## monoclinic HfO2 (space group P21/c), C on O's site next to Mg on Hf's site, in its lowest form at each charge
DFT-HSE06 results
remark: not checked against measurements
relaxation volume of the defect with charge +1, electron chemical potential at the VBM: -1.1 Å3
trace of the relaxation volume tensor for q = +1, E_F at the CBM: -1.0 Å3

## chlorine solute at the Σ7 CSL symmetric tilt boundary (321)[-111] in fcc rhodium, areal solute density 1/0.81 nm⁻²
DFT-r2SCAN results
remark: only its sign was checked against measurements; the host has moments that may be an artifact
effect of solute on work of separation, per solute atom, Rice-Wang (positive = cohesion-enhancing, negative = embrittling), without solute rearrangement to other surface sites: -2.80 eV
change in the Griffith work of interfacial separation due to the solute (solute left at the site where cleavage finds it): -0.55 J/m^2

## ferroelectric o-phase (Pca21) Hf₀.₅Zr₀.₅O₂ (111) layer between two grounded Ru (0001) contacts, 6 cation planes thick, ordered alloy, hcp Ru strained to fit the film, abrupt single-domain model, polarization counted from cubic fluorite, with 1/2 O added for each outermost cation at its top interface, polarized away from the top interface, at the interface that the polarization points away from
r2SCAN+rVV10 results
remark: not checked against measurements
interplanar distance from the film's interfacial cation layer to the nearest electrode plane: 3.19 Å
interface-plane rumpling on the electrode side: 0.25 Å
electrode Bader charge (half nearest the interface): 5.01 e/nm²
mean O Bader charge (outermost O sites of the film): -1.17 e
maximum protrusion of film oxygen beyond the film's outermost cations: 2.08 Å

## adsorbate-free cubic-phase TaN(100) with structural distortion, C atom (in C3H9Si; bonded to 3 H and Si; C-Si 1.92 Å) of reacted SiMe3(NHSiMe3) (split into C3H10NSi (on Ta) and C3H9Si (on Ta)), coverage 0.65 × 10¹⁴ cm⁻²
RPBE ΔSCF on r2SCAN+rVV10 geometries results
remark: not checked against measurements; the thin slab distorts; the surface is metastable, as it has a lower form; the slab is probably too thin, so it may be 0.4 eV off; other products may be lower
core-level C 1s binding-energy shift (relative to C bonded to 3 H and Si in gaseous SiMe3(NHSiMe3), after adding the adsorbate-free surface's work function): -1.95 eV

## CH₃CH₂CH₂C adsorbate on the N/Ti-terminated TiN(100) facet
RPBE//rev-vdW-DF2 results
remark: the same calculation in rev-vdW-DF2 missed its lab check
formation energy w.r.t. CH₄(g) + H₂(g): 5.32 eV

## gaseous Mg(iPr)Cl⁻, doublet, anion of: chloro(isopropyl)magnesium
ωB97X-D3(BJ) results
central atom–ligand distance d(Mg–C): 2.160 Å
Mg-Cl internuclear distance: 2.324 Å
angle C-Mg-Cl: 113 °

## amorphous Al2O3 with 7.2 OH per nm², reaction O-H* + MoOCl4 → O-MoOCl3* + HCl at a full inhibitor layer of aniline (bound by aniline + OH* → C6H6N* + H2O; 4.5 per nm²), 1.11 nm² cell, gas at 10 Pa
transition-state theory on r2SCAN+rVV10 results
remark: not checked against measurements; from a constrained structure, not a true saddle; one patch of a glass that a learned potential made; the adsorbed precursor is ionized, so this holds only at about one per cell; the slab has a lower form; with estimated vibrations
lg(r_net / s⁻¹) per site, competing pathways excluded, T = 250 °C: -24.3
lg(r_net / s⁻¹) per site, competing pathways excluded, T = 400 °C: -19.0
lg(r_net / s⁻¹) per site, competing pathways excluded, T = 550 °C: -15.6

## wurtzite AlN with B on 16.7% of the cation sites, with the dopants filling whole columns along c, stress-free, Al40B8N48 cell, single domain
DFT (LDA) results
remark: the same calculation in r2SCAN+rVV10 missed its lab check
d33: 6.0 pm/V
d31: -2.4 pm/V
d15: -2.0 pm/V
clamped-film piezoelectric coefficient d33,f along c: 4.41 pm/V

## W (110), bare, reaction [C4H10O3P]H* + MoO2Cl2 → [C4H10O3P]MoOCl2(OH)* at a full inhibitor layer of butylphosphonic acid (bound by BuPO3H2 → PC4H10O3* + ½ H2; 5.4 per nm²), surface cell area 1.48 nm²
optB88-vdW//r2SCAN+rVV10 results
remark: not checked against measurements
apparent activation energy relative to the separated reactants: -0.29 eV
energy of the adsorbed products relative to the separated reactants: -0.51 eV

## gaseous WPhCl5⁻, doublet, anion of: pentachloro(phenyl)tungsten
ωB97X-D3(BJ) results
Hirshfeld charge on W: 0.48 e
Hirshfeld charge on the phenyl ligand: -0.40 e
minimum Hirshfeld atomic charge q(Cl): -0.31 e
maximum Hirshfeld atomic charge q_max(Cl): -0.15 e
Hirshfeld ρ_s(W): 0.78
Hirshfeld spin population on the phenyl ligand: 0.04

## Sn₄Ir₄Sr₃ (space group I-43m), structure optimized with r2SCAN
r2SCAN + spin-orbit coupling + Boltzmann transport with a constant relaxation time results
remark: the same calculation in r2SCAN missed its lab check on Hall coefficients for a constant mean free path; the mean Hall coefficient's sign depends on the scattering that is assumed
ordinary low-field Hall coefficient R_H at 295 K (negative for electrons): -9.23 ×10⁻¹⁰ m³/C

## hydroxylated hexagonal La2O3(0001), with 10.0 OH per nm², etch step *La + *OH + HBr(g) → *La-Br + H2O(g) (HBr turning OH into H2O), 1.20 nm² supercell
r2SCAN+rVV10 results
remark: not checked against measurements; a better way to the gas may need less; a higher saddle may lie on the way; a lower path may exist; the saddle covers only a later part of the step; the saddle may be that of another motion; the surface has many forms, and lower ones may exist; the surface is metastable, as it has a lower form
maximum energy climb along the path through desorption, from any state to a later one: 0.96 eV

## Ir(ads) on Ir(111) (Zn precoverage: 9.7 atoms per nm²), supercell area of 1.03 nm²
rev-vdW-DF2 results
q_Bader(ads): -0.48 e
adsorption-induced work function change: 0.08 eV
maximum harmonic vibrational wavenumber of the adsorbate: 128 1/cm

## gas-phase ion-pair formation e⁻ + Al(SiMe3)Cl → AlCl⁻ + SiMe3⁺ + e⁻
B2GP-PLYP-D3(BJ)//ωB97X-D3(BJ) results
remark: not checked against measurements
0 K thermochemical threshold energy: 7.17 eV

## methyl-functionalized amorphous SiO₂ (model of SiOCH) with 2.8 Si-CH₃/nm² and 1.4 OH/nm², reaction SiMe3(NHSiMe3) → hmds* + H* (by N-H scission, opening one of the surface's Si-O bonds; SiMe3(NHSiMe3) = hexamethyldisilazane), surface cell area 1.45 nm²
r2SCAN+rVV10 results
remark: this method missed its lab check on barriers; a higher saddle may lie on the way; one patch of a glass that a learned potential made; the saddle may be that of another motion; the slab may have a lower form
E_TS − E_IS, with the adsorbed state as initial state (IS): 2.02 eV
apparent activation energy relative to the separated reactants: 1.05 eV

## intermediate complex in the ligand exchange RhCl₃ + Al(C₂H₅)₃ → Rh(C₂H₅)Cl₂ + Al(C₂H₅)₂Cl in the gas phase, total spin 0, having both the existing and the new bonds
ωB97X-D3(BJ) results
d(Al–Cl) for the bond formed by the reaction: 2.18 Å
bond order (Mayer) of the Al–Cl bond formed on going from reactants to products: 0.82